When Ca<sub>3</sub>SbN [#166] is calculated with r2SCAN, the magnetic moment per atom is 0.00 μ_B/atom.